Simulation summary

We ran LDA on Co$_2$GaSn in P4/mmm (at a pressure of 6 GPa) and found that its net moment is 0.3 μB per atom.
When CaSnZr2O6 in Pmm2 (on the lattice of SrSnZr2O6) is calculated with mBJ, the calculated smallest direct gap is 3.650 eV.
When YTaO$_4$ in P$\bar{4}$m2 is calculated with PBE, the hole mass (harmonic mean over directions) is 1.346 m_e.
We ran MEAM (force field) on MgAl2 in Fd-3m (+1.5% biaxial strain in the (001) plane) and found that its volume is 19 Å³ per atom.